Relaxed structures from a DFT study of Al on Si's site next to Cl on C's site in SiC (P63mc); 4H polytype, on the Si site with 4 C at 1.89 to 1.90 Å and the C site with 4 Si at 1.88 to 1.90 Å

They can include metastable forms, forms that only their symmetry keeps from distorting, and reference structures, such as a clean host or a free molecule. Many lattices were held, and may come from another functional. Learned potentials proposed many of the starting structures, and made any amorphous part.

A supercell with the defect (1 Al, 79 C, 1 Cl and 79 Si atoms), relaxed in r2SCAN:
160
Lattice="-6.1558 10.6622 0 7.6948 -2.6655 -10.0772 -12.3116 -5.3311 0" pbc="T T T"
Si 7.673 -2.663 -10.076
Si -3.073 -0.019 -10.073
Si 0.031 -0.038 -10.073
Si 1.58 2.658 -10.072
Si 0.001 5.342 -10.073
Si 1.59 -2.668 -10.043
Si 4.579 -2.654 -10.048
Si -4.903 2.494 -9.968
Si -1.241 2.489 -9.96
Si -3.078 6.027 -9.823
C -6.153 -5.318 -8.19
C -3.078 -5.332 -8.191
C -7.695 -2.666 -8.19
C -4.617 -2.66 -8.192
C -1.545 -2.667 -8.192
C 1.504 -2.635 -8.156
C 4.654 -2.634 -8.16
C -9.236 0 -8.188
C -6.167 -0.008 -8.194
C -3.075 0.001 -8.196
C 0.002 0.004 -8.185
C 3.075 0.002 -8.191
C -4.636 2.649 -8.17
C -10.771 2.665 -8.188
C -7.703 2.66 -8.192
C -1.518 2.654 -8.164
C 1.548 2.668 -8.183
C -6.152 5.334 -8.197
C -0.001 5.334 -8.187
C -3.073 5.3 -8.125
Si -4.622 -6.219 -7.561
Si -6.154 -3.55 -7.561
Si -3.08 -3.554 -7.563
Si -0.005 -3.542 -7.552
Si -7.704 -0.896 -7.554
Si -4.62 -0.886 -7.568
Si -1.533 -0.895 -7.557
Si 4.621 -0.88 -7.558
Si -9.243 1.777 -7.556
Si -3.075 1.764 -7.554
Si 3.082 1.773 -7.554
Si -7.691 4.441 -7.57
Si -4.619 4.448 -7.553
Si 1.539 4.445 -7.553
Si -3.078 7.143 -7.61
Si 1.533 -0.883 -7.542
Si -6.19 1.756 -7.534
Si 0.031 1.761 -7.528
Si -1.534 4.448 -7.545
Si 0.001 7.122 -7.547
C -7.717 -6.219 -5.675
C -9.238 -3.554 -5.662
C -6.157 -3.55 -5.666
C -3.081 -3.553 -5.669
C -10.772 -0.888 -5.66
C -7.697 -0.888 -5.662
C -4.617 -0.864 -5.689
C -1.542 -0.887 -5.665
C 1.531 -0.881 -5.652
C -12.313 1.776 -5.654
C -9.236 1.778 -5.66
C -6.16 1.776 -5.659
C -3.075 1.785 -5.671
C -10.776 4.444 -5.664
C -7.679 4.431 -5.687
C -4.619 4.443 -5.669
C -1.533 4.444 -5.658
C -6.161 7.105 -5.661
C -3.085 7.12 -5.673
C 0.002 1.777 -5.649
Si -6.188 -5.344 -5.062
Si -4.617 -2.63 -5.062
Si -9.206 5.316 -5.066
Si -3.078 5.345 -5.054
Si -10.769 -2.663 -5.032
Si -7.698 -2.667 -5.042
Si -1.539 -2.668 -5.043
Si -12.309 0.003 -5.033
Si -9.233 0 -5.034
Si -6.158 0.002 -5.036
Si -3.076 0.008 -5.041
Si -0.005 -0.002 -5.028
Si 3.067 0.001 -5.036
Si -10.776 2.667 -5.038
Si -7.695 2.664 -5.038
Si -4.616 2.672 -5.044
Si -1.537 2.673 -5.033
Si -6.151 5.33 -5.043
Si -4.616 7.996 -5.044
Si -1.554 7.994 -5.048
C -7.699 -2.671 -3.155
C -4.616 -2.561 -3.198
C -6.16 0.01 -3.156
C -3.072 0.019 -3.158
C -13.864 2.648 -3.153
C -7.684 2.652 -3.151
C -4.613 2.671 -3.166
C -12.404 5.278 -3.189
C -9.142 5.279 -3.194
C -6.135 5.328 -3.153
C -3.074 5.327 -3.16
C -7.695 7.993 -3.156
C -4.624 7.994 -3.15
C -9.26 -5.333 -3.146
C -10.775 -2.666 -3.147
C -12.307 0.001 -3.146
C -9.231 -0.001 -3.146
C -0.013 -0.001 -3.144
C -10.772 2.668 -3.143
C -1.536 2.671 -3.149
Al -10.771 6.222 -2.856
Si -7.714 -4.456 -2.545
Si -10.789 -4.444 -2.52
Si -12.311 -1.775 -2.517
Si -9.233 -1.78 -2.519
Si -6.155 -1.767 -2.537
Si -3.077 -1.762 -2.536
Si -13.854 0.879 -2.528
Si -10.768 0.886 -2.518
Si -7.686 0.884 -2.512
Si -4.616 0.9 -2.528
Si -1.544 0.897 -2.508
Si -15.4 3.548 -2.528
Si -12.333 3.545 -2.546
Si -9.213 3.548 -2.544
Si -6.147 3.551 -2.526
Si -3.077 3.556 -2.525
Si -7.677 6.208 -2.547
Si -4.605 6.218 -2.527
Si -6.161 8.883 -2.519
C -6.209 -1.771 -0.662
C -4.616 0.932 -0.652
C -9.179 8.899 -0.658
C -10.79 -4.442 -0.625
C -12.31 -1.774 -0.625
C -9.237 -1.783 -0.625
C -13.85 0.872 -0.631
C -10.767 0.886 -0.624
C -7.682 0.881 -0.619
C -1.546 0.902 -0.618
C -15.397 3.546 -0.629
C -12.327 3.517 -0.631
C -9.219 3.522 -0.633
C -6.151 3.556 -0.627
C -3.074 3.559 -0.628
C -13.881 6.213 -0.63
Cl -10.768 6.226 -0.575
C -7.664 6.22 -0.63
C -4.602 6.221 -0.628
C -6.156 8.883 -0.622
Si -13.85 -2.663 0
Si -10.777 -2.663 0
Si -7.697 -2.656 -0.002
Si -12.306 -0.005 -0.002
Si -9.221 -0.003 0
Si -13.883 2.625 -0.002
Si -4.611 2.672 -0.007
Si -15.437 5.319 -0.001
Si -3.073 5.321 0
Si -4.625 7.995 0.001
